Calculated properties

monoclinic RbSnBrF$_{2}$ (space group P2$_{1}$/m, monoclinic) / HSE / calculated band gap E$_{g}$: 3.93 eV
tetragonal CaMg$_{30}$VO$_{32}$ (space group P4/mmm, tetragonal) / HSE / calculated band gap E$_{g}$: 3.20 eV
Ni5O8 (space group C2/m) / GW (G0W0 from r2SCAN) / calculated band gap E$_{g}$: 1.31 eV
Ra2CdMoO6 (space group Fm-3m, No. 225) / HSE / calculated band gap E$_{g}$: 3.69 eV
trigonal Rb$_{3}$NaBe$_{2}$H$_{8}$ (space group P$\bar{3}$m1, trigonal) / HSE / calculated band gap E$_{g}$: 5.47 eV
monoclinic Ba$_{12}$Pt$_{5}$P (space group C2/m, monoclinic) / r2SCAN+rVV10 / calculated band gap E$_{g}$: 0.00 eV
HgC10N2H8Br2 (space group Cmmm) / GW (G0W0 from r2SCAN) / calculated band gap E$_{g}$: 3.75 eV
monoclinic SnGe$_{2}$Se$_{3}$ (space group P2$_{1}$/m, monoclinic) / HSE / calculated band gap E$_{g}$: 0.80 eV
CuCdPdO4 (space group Imma) / HSE / calculated band gap E$_{g}$: 1.97 eV
monoclinic Ba$_{2}$CdCl$_{6}$ (space group P2$_{1}$/c, monoclinic) / HSE / calculated band gap E$_{g}$: 5.68 eV
monoclinic KNaAuBi (space group P2$_{1}$/m, monoclinic) / HSE / calculated band gap E$_{g}$: 0.96 eV
Zr6CoSn2 (space group P-62m) / r²SCAN / calculated band gap E$_{g}$: 0.00 eV
rhombohedral ordered KBr$_{0.2}$Cl$_{0.8}$ (space group R$\bar{3}$m, rhombohedral) / r2SCAN+rVV10 / calculated band gap E$_{g}$: 5.21 eV
rhombohedral La$_{4}$Rh$_{3}$ (space group R$\bar{3}$m, rhombohedral) / r²SCAN / calculated band gap E$_{g}$: 0.00 eV
orthorhombic KPH$_{2}$S$_{4}$ (space group I222, orthorhombic) / HSE / calculated band gap E$_{g}$: 3.52 eV
TiCrCo (space group Amm2) / r²SCAN / calculated band gap E$_{g}$: 0.00 eV
monoclinic Sr$_{2}$Pd$_{2}$Ge (space group C2/c, monoclinic) / HSE / calculated band gap E$_{g}$: 0.00 eV
rhombohedral K$_{4}$Y$_{3}$PuSe$_{8}$ (space group R$\bar{3}$m, rhombohedral) / HSE / calculated band gap E$_{g}$: 2.25 eV
monoclinic K$_{2}$TeI$_{4}$Cl$_{2}$ (space group C2/m, monoclinic) / HSE / calculated band gap E$_{g}$: 2.02 eV
CuMgO2 (space group I41/amd) / r2SCAN+U / calculated band gap E$_{g}$: 1.45 eV
C2H6PONSCl2 (space group P-1) / HSE / calculated band gap E$_{g}$: 5.15 eV
rhombohedral BaHf(BO$_{3}$)$_{2}$ (space group R$\bar{3}$c, rhombohedral) / HSE / calculated band gap E$_{g}$: 6.59 eV
orthorhombic BaSrOSe (space group Pca2$_{1}$, orthorhombic) / HSE / calculated band gap E$_{g}$: 3.17 eV
Ti4VPd3 (space group P4/mmm) / r²SCAN / calculated band gap E$_{g}$: 0.00 eV
Hg2Sb3Br (space group C2/c) / HSE / calculated band gap E$_{g}$: 1.23 eV
Ag3SiCl2F6 (space group C2/m) / r²SCAN / calculated band gap E$_{g}$: 0.00 eV
monoclinic K$_{2}$HfBr$_{2}$Cl$_{4}$ (space group C2/m, monoclinic) / HSE / calculated band gap E$_{g}$: 5.05 eV
NiS2 (space group Pnnm) / HSE / calculated band gap E$_{g}$: 1.83 eV [experimental value: NiS2 (pyrite, Pa-3): band gap = 0.3 eV]
orthorhombic BaCuPuTe$_{3}$ (space group Cmcm, orthorhombic) / HSE / calculated band gap E$_{g}$: 0.98 eV
orthorhombic MgVO(AsO$_{4}$) (space group P2$_{1}$2$_{1}$2$_{1}$, orthorhombic) / HSE / calculated band gap E$_{g}$: 3.11 eV
monoclinic SrHf(AsO$_{4}$)$_{2}$ (space group C2/m, monoclinic) / HSE / calculated band gap E$_{g}$: 5.87 eV
tetragonal CsFeRuAs$_{2}$ (space group I$\bar{4}$m2, tetragonal) / HSE / calculated band gap E$_{g}$: 0.00 eV